We ran r2SCAN on the point defect Si_O in normal spinel Al2MgO4 (remark: this charge state isn't settled) and found that its distance from the Si atom to its nearest neighbour, Mg (charge 0) is 2.35 Å, its displacement of the Si atom from the lattice site (charge 0) is 0.59 Å, its distance from the Si atom to its nearest neighbour, Al (charge -1) is 2.28 Å, its displacement of the Si atom from the lattice site (charge -1) is 0.53 Å, its distance from the Si atom to its nearest neighbour, Al (charge -2) is 2.23 Å and its displacement of the Si atom from the lattice site (charge -2) is 0.46 Å.

We ran PBEsol on r2SCAN geometries on W diffusing by the vacancy mechanism in tetragonal intermetallic NbAl3 (I4/mmm) (from substitutional W on the Al sublattice plus an Al vacancy, the most stable pair having W on an Nb site) (remark: not checked against measurements; an upper bound; activation energies built on it missed their lab check) and found that its migration barrier (within the (001) plane) is 1.25 eV, its upper bound on the migration barrier (in all three dimensions) is 1.80 eV and its top of the highest hop in which the guest moves (above the lowest guest-vacancy pair) is 1.17 eV.

We ran rev-vdW-DF2 on r2SCAN+rVV10 geometries on the reaction Si-O + H2S → Si-SH + H-O of one molecule with one Si-O bond in organosilicate glass (SiCOH) in porous form (methyl:Si = 2:3, cell formula Si27C18O45H54) (one bond selected for low E_TS, r = 1.61 Å, CN(attacked Si) = 4 O, CN(leaving O) = 2 Si, θ(Si–O–Si) = 146°) (remark: barely checked against measurements; the glass is a bond-switching model; probably about 0.2 eV too low, to judge by coupled cluster on molecules) and found that its transition-state energy (relative to the free gas and the empty glass) is 1.34 eV and its activation barrier (from the molecule's lowest state beside the bond) is 1.71 eV.

We ran B3LYP-D4/C-PCM on TS3, aqueous H2O2 oxidation of Al-P in AlCl2(H2O)-PH2 (AlP cluster model) (3 further explicit waters, etchant at 1 mol/L, multistep oxidation; at this point: 2 H transfers) and found that its Al-P distance (bond to the leaving group) is 2.612 Å and its magnitude of the imaginary frequency is 605 cm-1.

When gas-phase Nb(N(CH3)2)5 + H2O2 → Nb(N(CH3)2)4(OOH) + HN(CH3)2 is calculated with PW6B95-D3(BJ)//ωB97X-D3(BJ) (remark: the same calculation in ωB97M-V missed its lab check on activation energies; part of the path wasn't followed, so the barrier may be higher), the activation enthalpy at 298 K (from separated reactants, singlet path) is -22.2 kJ/mol.

We ran r2SCAN+rVV10 on the band of the Si-O stretch of O bonded to Ge and Si (mixed with the Ge-O stretch of O bonded to Ge and Si; one mode per cell) at the reacting site after the step Ge-O-H* + HfCl4 → Ge-O-HfCl3* + HCl (earlier: GeCl4 binds at O-H and loses Cl as HCl, then H2O replaces the grafted group's Cl with OH, releasing HCl (three times)) on α-cristobalite SiO2(101) with 4.9 single silanols per nm² (1.6 nm² cell) (remark: not checked against measurements; the product may have lower forms) and found that its infrared intensity (per cell, field normal to the surface) is 240 km/mol.

When neutral Si–O bond hydrolysis in Si(OSiH3)(OH)2–OH (SiO2 cluster model) in water (associative pathway in pure water, 3 extra explicit H2O) is calculated with r2SCAN-D4/SMD//B3LYP-D4 (remark: this method missed its lab check), the Gibbs energy of the product complex relative to the separated reactants (25 °C) is 4.0 kJ/mol.

When the reaction Si-N + CH3OH → Si-OCH3 + H-N of one molecule with one Si-N bond in amorphous SiOCN containing 11 atomic percent hydrogen (modeled as Si40O40N18C10H14) (a single 1.74 Å bond taken as typical, Si under attack has 2 Si–O and 2 Si–N bonds, leaving N bridges 3 Si with angles of 107° and 124° to the attacked bond) is calculated with PBE0-D3(BJ) on r2SCAN+rVV10 geometries (remark: the same calculation in r2SCAN+rVV10 missed its lab check on reaction energies; the glass is a bond-switching model), the reaction energy (from the free gas and the empty glass, negative if favourable) is 1.05 eV.

When the reaction Y* + 3 F* + 2 pyridine(g) → Y vacancy + YF3(py)2(g) (py = pyridine) at a top Y atom (originally bonded to 3 O and 3 F) on F-terminated bixbyite Y2O3(111) (3.1 F nm⁻²) (in-plane supercell area: 1.94 nm2) is calculated with HSE06-D3(BJ)//r2SCAN+rVV10 (remark: not checked against measurements), the overall reaction energy per atom removed is 6.03 eV.

When a C atom (bonded to 3 H and C; one of 6 alike) of intact adsorbed SiH2(NHtBu)2 on unpassivated silicon (100) in the p(2×2) tilted-dimer structure (adsorbate coverage of 0.42 per nm²) is calculated with r2SCAN ΔSCF on r2SCAN+rVV10 geometries (remark: not checked against measurements; at best metastable, as a reacted form is lower), the core-level C 1s binding-energy shift (relative to C bonded to 3 H and C in gaseous SiH2(NHtBu)2) is -0.54 eV, the initial-state part of the C 1s shift (relative to C bonded to 3 H and C in gaseous SiH2(NHtBu)2) is 1.11 eV and the final-state (screening) part of the C 1s shift (relative to C bonded to 3 H and C in gaseous SiH2(NHtBu)2) is -1.65 eV.

We ran r2SCAN with HSE06 band edges + a hydrogenic model with r2SCAN's band mass on the point defect Li_i in zinc-blende GaP (F-43m) (at the chemical-potential limit giving the lowest formation energy, Δμ(Li) = -0.82 eV (elemental reference)) (remark: a lower state may be missing; not checked against measurements) and found that its formation energy with Fermi level at valence band top (charge 0) is 1.83 eV.

We ran r2SCAN+rVV10 on a free-standing rutile (P42/mnm) SnO2(101) slab with 2 cation layers (without adsorbed species) (remark: not checked against measurements) and found that its surface stress along the cell's 4.75 Å edge (positive if tensile) is 2.33 N/m, its surface stress perpendicular to the cell's 4.75 Å edge (positive if tensile) is 2.63 N/m and its magnitude of the shear surface stress along the cell's 4.75 Å edge is 0.00 N/m.

We ran r2SCAN on AlAs (F-43m) (in shear on (110) along [001], other stresses relaxed) and found that its strain energy (at 21% shear strain) is 189.2 meV/atom, its strain energy (at 24.5% shear strain) is 261.0 meV/atom, its strain energy (at 28% shear strain) is 348.3 meV/atom, its strain energy (at 28.9% shear strain) is 382.1 meV/atom and its strain energy (at 29.8% shear strain) is 415.5 meV/atom.

We ran r2SCAN with HSE06 band edges on the point defect W_i in zinc-blende ZnS (using elemental reference phases for the atomic chemical potentials) (remark: a lower state may be missing; not checked against measurements) and found that its formation energy with Fermi level in mid gap is 5.76 eV and its most stable charge with Fermi level in mid gap is 2 e.

We ran RPBE on a single Ni atom adsorbed on Rh(110) (remark: the same calculation in r2SCAN+rVV10 missed its lab check on barriers) and found that its hopping diffusion barrier in the easiest direction is 0.452 eV, its hopping diffusion barrier in the second easiest direction is 1.141 eV and its barrier for exchange with a surface atom is 0.815 eV.

We ran RPBE//rev-vdW-DF2 on the surface step SiH3CH3* → CH3* + SiH3* on Si-terminated tetragonal MoSi2(112) with a preadsorbed CO coverage of 9.7 nm⁻² (periodic surface cell of 1.24 square nanometres) (remark: the layer has a lower arrangement that the search missed; the barrier may be too high, as the path starts above the reactants' lowest state; the surface itself rearranges; counts from the reactant's rearranged layer; the top may be too high, as its layer is in a higher form than the reactant's; may include a further rebuilding of the surface; the clean surface was searched harder than the layer; only an estimate, as no saddle converged) and found that its energy of the transition state less that on the clean surface, both relative to the gas is 1.58 eV.